Simulation summary

Compound & Space group & Method & Result \\
\hline
CaCu$_{2}$AlSi & Imm2 & r2SCAN & absorption of a small sphere in water (400 to 700 nm) 18 μm²/μm³; absorption of a small sphere in water (700 to 1350 nm) 7.6 μm²/μm³ \\
Ca$_{2}$YbCu$_{2}$O$_{4}$Cl$_{2}$ & I4/mmm & r²SCAN+U & states at Fermi level with spin-orbit coupling 0.53 per eV per atom \\